gaseous AlF⁺, doublet, cation of: aluminium monofluoride by ωB97X-D3(BJ) -> Al–F distance 1.606 Å
association complex formed by ZrF₄ and AlH(CH₃)₂ in the gas phase before they exchange ligands to yield ZrHF₃ and Al(CH₃)₂F, singlet by ωB97X-D3(BJ) -> Al–F distance (bond formed in the reaction) 1.80 Å, Mayer bond index of the Al-F bond that the reaction creates 0.61
first-order saddle point along the gas-phase abstraction path from AlF₃ + SiH₃ to AlF₂ + SiH₃F, doublet path by ωB97X-D3(BJ) -> breaking Al–F bond length 1.82 Å, MBO of the breaking Al–F bond 0.60, length of the developing silicon–fluorine bond 1.87 Å, BO_Mayer(Si–F) of the forming bond 0.52
gas-phase ligand-exchange reaction AlF₃ + TiCl₄ → AlClF₂ + TiCl₃F by ωB97X-D3(BJ) -> r(Al–F) of the reacting bond in the first reactant 1.64 Å, Al-F Mayer BO (reacting bond, reactant 1) 1.15, Hirshfeld partial charge on the Al atom of the first reactant 0.86 e, bond distance d(Ti–Cl) (reactant 2, reacting bond) 2.16 Å, Mayer bond order of the reacting Ti-Cl bond in the second reactant 1.20, Hirshfeld (stockholder) charge of titanium in the second reactant 0.42 e